With DFT (LDA), we obtain for cubic rhenium trioxide (Pm-3m) (R-3c before relaxation) (remark: doubtful) a density of states within about 0.4 eV of the Fermi energy of 0.215 states/eV per atom.
Calculations on La₄BiSb (Cmmm) with DFT (PBEsol) yield a density of states within about 0.4 eV of the Fermi energy of 1.163 states/eV per atom.